[RPBE ΔSCF on r²SCAN+rVV10 geometries] pristine copper (111) substrate, surface Cu atom (bonded to 9 Cu, and to Al of the adsorbate; level with the adsorbate-free surface's top heavy atom) beside reacted AlH3(NEtMe2) (split into C4H13AlN (on Cu) and H (on Cu)), coverage 1.14 per nm² (remark: its lab check passed, but had no case like this; other products may be lower): Cu 2p3/2 binding energy (referenced to the Fermi level, calibrated to one measured line) = 932.66 eV, Cu 2p3/2 core-level shift with respect to the substrate line = -0.15 eV
[PBE0-D3(BJ)/SMD//B3LYP-D4] breaking of the Si-Ge bond in a cluster model of SiGe, SiH(SiH₃)₂-GeH₃, on reaction with OH⁻ in the aqueous phase, 3 further explicit waters, etchant at 1 mol/L, associative path (remark: this method missed its lab check): Gibbs free energy of the reactant complex relative to the separated reactants at 25 °C = 31.7 kJ mol⁻¹, G(TS1) − G(separated reactants) for Si–O formation at 25 °C = 57.2 kJ mol⁻¹, ΔG for forming the first intermediate, an adduct, from the separate reactants at 25 °C = 30.1 kJ mol⁻¹, Gibbs free energy of TS2 (Si–Ge bond cleavage) relative to the separated reactants at 25 °C = 62.7 kJ mol⁻¹, relative free energy of the bond-cleaved second intermediate bearing a new group on its center (25 °C, sum of isolated reactants set to zero) = 23.7 kJ mol⁻¹, ΔG(TS3, H transfer) vs. separated reactants at 25 °C = 40.2 kJ mol⁻¹
[transition-state theory on rev-vdW-DF2//r²SCAN+rVV10] bare TiN(100), reaction RuCp2 → C10H9Ru* + H* (by C-H scission, with the H going to the surface's N; RuCp2 = bis(cyclopentadienyl)ruthenium) at a full inhibitor layer of trimethoxy(propyl)silane (bound by Si(nPr)(OMe)3 → SiC5H13O2* + CH3O*; 1.7 per nm²), less one molecule per cell,, 1.78 nm² cell, gas at 10 Pa (remark: not checked against measurements; the product can fall back, so it assumes a further step that takes 1 s; with estimated vibrations): log10 of net reaction events per site per second at 150 °C, disregarding competing reactions = -13.0, log10 of net reaction events per site per second at 250 °C, disregarding competing reactions = -12.9, log10 of net reaction events per site per second at 350 °C, disregarding competing reactions = -12.7
[LAK on r²SCAN geometries] amorphous InGaZnO4 of low density (5.53 g/cm³), O atom (bonded to 1 In, 1 Ga and 1 Zn at 1.82 to 2.10 Å), defect-free, quenched sample 2 (remark: such values missed their lab check; a learned potential made the glass; the sign means little, as η is near 1): ¹⁷O QCC (C_Q) = 4.67 MHz
[rev-vdW-DF2] CHCHNH2 adsorbed on Al/Ni-terminated NiAl(110): intra-adsorbate N–H bond length = 1.03 Å
[B2GP-PLYP-D3(BJ)//ωB97X-D3(BJ)] gaseous AgI, name: silver monoiodide (remark: not checked against measurements): adiabatic EA = 1.54 eV
[hybrid DFT (HSE06)] cubic CaF₂ (space group Fm3̄m, No. 225), N interstitial (remark: a lower state may be missing; this method missed its lab check on levels): zero-phonon transition energy for hole capture by the q = -1 defect = 4.95 eV, structural relaxation energy after a defect of charge -1 captures a hole = 2.06 eV, luminescence band maximum for radiative capture of a hole by the defect with charge -1 = 2.90 eV, 300 K emission peak width (FWHM) for capture of a VBM hole by the -1 charge state = 0.85 eV
[ωB97X-D3(BJ)] gaseous SiCl2(SMe), name: dichloro(methanethiolato)silicon: Hirshfeld charge on Si = 0.24 e, lowest net atomic charge on Cl from Hirshfeld population analysis = -0.12 e, most positive chlorine Hirshfeld atomic charge = -0.11 e, Hirshfeld charge on the methanethiolato ligand = -0.02 e, Hirshfeld ρs(Si) = 0.63, lowest Hirshfeld spin population (Nα − Nβ) on one Cl atom = 0.09
[PBE0-D3(BJ) on r²SCAN+rVV10 geometries] non-crystalline Zn₂SiO₄, reaction Zn-O + H2O → Zn-OH + H-O of one molecule with one Zn-O bond, at the bond with the lowest transition state found (remark: barely checked against measurements; a learned potential made the glass; probably about 0.2 eV too low, to judge by coupled cluster on molecules; the search is unsure in glasses with a metal; the molecule may have easier ways to react; the attacked bond doesn't fully break; includes the molecule's move from another atom, where it may react more easily): E_act with respect to the molecule's most favorable state next to the bond = 0.26 eV
[DFT-PBEsol] monoclinic HfO₂ (space group P2₁/c, No. 14), Al interstitial, in the lowest form on its migration path (remark: not checked against measurements): lowest principal value of the defect elastic dipole, q = +3, Fermi energy at the valence-band maximum (expansion positive) = -3.5 eV, middle of the three eigenvalues of the elastic dipole P, charge state q = +3, Fermi level pinned at the VBM, P > 0 for expansion = 7.7 eV, elastic dipole tensor, max. principal value (q = +3, EF at VBM, > 0 for expansion) = 19.0 eV
[r²SCAN-D4//ωB97X-D3(BJ)] gas-phase reaction HfCl4 + cyclo[OSiH2OSiH2] → Hf(OSiH2OSiH2Cl)Cl3, second reactant: a molecular model of a siloxane ring of two Si; surface modeled: silica (remark: not checked against measurements; the new group bends back onto the metal, which a surface may not allow): heat of reaction ΔH at 298 K = -131.4 kJ mol⁻¹
[ωB97X-D3(BJ)] reactant complex of the gas-phase abstraction Ni(tmeda)Cl2 + H → Ni(CH3N(CH3)CH2CHN(CH3)CH3)Cl2 + H2, doublet; tmeda: tetramethylethylenediamine: scissile C–H bond distance = 1.10 Å, MBO(C–H) for the bond broken during the reaction = 0.91, internuclear distance R(H–H) of the bond created by the reaction = 4.13 Å, H–H Mayer bond order (bond formed in the reaction) = 0.00
[CCSD(T)//ωB97X-D3(BJ)] the gas-phase dissociation n-Si4H10 → SiH3SiH2SiH2 + SiH3, parent molecule: tetrasilane (remark: not checked against measurements): 0 K bond dissociation energy = 3.18 eV
[hybrid DFT (HSE06)] alpha-quartz GeO₂, H–vacancy complex (Hᵢ–V_O), charge 0, spin 1/2, about C1 symmetry, nucleus: Ge with 3 O at 1.79 to 1.81 Å, with the most spin (remark: this charge is never the stable one; the isotropic part lacks core polarization): ⁷³Ge hyperfine principal value A1 (ordered by increasing magnitude) = -666 MHz, ⁷³Ge A-tensor principal component (second largest in magnitude) = -667 MHz, principal ⁷³Ge HFCC of greatest magnitude = -704 MHz
[ωB97M-V/SMD//B3LYP-D4 with 12 explicit outer waters] [GaF₃(OH)(H₂O)₂]⁻ anion in water, octahedral, singlet: total intrinsic atomic orbital (IAO) charge on the outer waters = -0.13 e
[r²SCAN+rVV10] vacuum-separated ZrO₂ (001) slab containing 6 cation planes and constructed from the non-centrosymmetric orthorhombic structure (space group Pca2_1), polar axis c, with 4 H2O taken up on each face and 1 × (H⁺ taken off on the positive face and H⁺ added on the negative face) per 27 Å² cell (remark: not checked against measurements): mid-film polar off-centering as a proportion of bulk, measured along the bulk off-centering direction = 108 %, magnitude of the in-plane cation off-centering relative to the anions at the slab center = 0.005 Å, polar cation shift u⊥ w.r.t. anions (film center, toward the + face) = 0.314 Å
[RPBE + transition-state theory with r²SCAN vibrations] rhombohedral CaSi₂ (space group R3̄m, No. 166), stoichiometric crystal (remark: the same calculation in r2SCAN missed its lab check on diffusion in compounds; a lower path may exist): Ea(Si, ∥ c, 300 °C) for net transport, non-tracer = 4.47 eV, log₁₀(Dc / cm² s⁻¹) for net Si transport at 100 °C (non-tracer) = -57.9, log₁₀(Dc / cm² s⁻¹) for net Si transport at 300 °C (non-tracer) = -36.8, log₁₀(Dc / cm² s⁻¹) for net Si transport at 400 °C (non-tracer) = -31.0
[HSE06 ΔSCF] HfO2 on In-terminated InP(001), P atom (bonded to 4 In at 2.58 to 2.67 Å; 1.8 Å into the InP from the interface) in a stack (remark: atoms' shifts narrowly missed their lab check; one small model of the interface): ΔEB(P 2p) referenced to the average line position inside the InP = 0.08 eV
[PBEsol on rescaled r²SCAN geometries] cubic CoSi₂ (space group Fm3̄m, No. 225), freestanding 0.75 nm (110) film, 4 atomic layers, 300 K, current along [001] (remark: not checked against measurements): ballistic conductance per unit width = 6.51 G₀/nm, area-normalized ballistic conductance = 0.672 ×10¹⁵ S/m², ratio of ballistic conductance per cross-sectional area to that of the bulk = 0.834, σ/σ_bulk (same constant τ) = 0.466
[DFT (r2SCAN)] amorphous Ga₂O₃ (a-Ga₂O₃), H atom (neighbours Ga at 1.59 Å (which has 4 O), Ga at 2.12 Å (4 O), Ga at 2.14 Å (5 O); nearest O at 2.49 and 2.56 Å) at an O vacancy holding one H (charge 0; as H on metal; the missing O was bonded to 3 Ga; nearest metals Ga at 1.7 Å, Ga at 1.9 Å, Ga at 2.1 Å, Ga at 2.8 Å and Ga at 3.1 Å) (remark: not checked against measurements; a learned potential made the glass; this form is never the stable one in HSE06): ¹H isotropic hyperfine parameter a = 50.3 MHz, A_min(¹H) (hyperfine principal value of smallest magnitude) = 45.5 MHz, principal value of A(¹H) with the second-largest magnitude = 47.7 MHz, strongest principal hyperfine coupling to the hydrogen-1 nucleus = 57.6 MHz
[r²SCAN+rVV10] MFM capacitor at V = 0 (film: Pca21 Hf₀.₅Zr₀.₅O₂ (001), both electrodes: W (110)), 8 cation planes thick, ordered alloy, bcc W strained to fit the film, abrupt single-domain model, polarization counted from cubic fluorite, with W in place of all the outermost cations and 1 O added for each outermost cation at its top interface, polarized away from the top interface, at the interface that the polarization points toward (remark: not checked against measurements; the film became distorted at an interface): interplanar distance from the film's interfacial cation layer to the nearest electrode plane = 2.58 Å, corrugation of the electrode plane nearest the film = 0.34 Å, areal Bader charge density of the nearer half of the electrode = 0.07 e/nm², mean Bader charge q_Bader of the film's outermost O = -1.26 e, maximum height of the film's O atoms above its outermost cation plane = 0.93 Å
[HSE06 on r²SCAN geometries] cubic WN (space group Pm3̄m, No. 221), migration of the Si interstitial (remark: not checked against measurements; a structure wasn't relaxed in its final electronic state; a hybrid on so coarse a k-mesh is unreliable in a metal): 3D migration barrier = 7.77 eV
[ωB97M-V/SMD//B3LYP-D4] aqueous Si(OH)₂F-OSiH₃ + H₂SO₄ reaction (Si–O cleavage, SiO₂ cluster model), 3 further explicit waters, etchant at 1 mol/L, its parts already together, associative path (remark: this method missed its lab check): free energy of the product complex with respect to the isolated reactants at 25 °C = 45.6 kJ mol⁻¹
[hybrid DFT (HSE06)] diamond cubic Si, vacancy, net spin 1 μB at charge +1 and 0 μB at charge 0 (remark: the spin is unsure; a lower electronic state was found; may be wrong, to judge by measurements; such values missed their lab check): effective phonon frequency ħΩ for charge state +1 in the +1/0 configuration coordinate diagram = 14 meV, Franck–Condon shift dFC in charge state 0, from the geometry of charge state +1 = 0.59 eV, Huang-Rhys parameter for charge state 0, from the relaxed geometry of charge state +1 = 38, effective phonon frequency ħΩ for charge state 0 in the +1/0 configuration coordinate diagram = 15 meV, photoluminescence linewidth at 0 K for recombination of a conduction-band electron with the defect in charge state +1 = 0.14 eV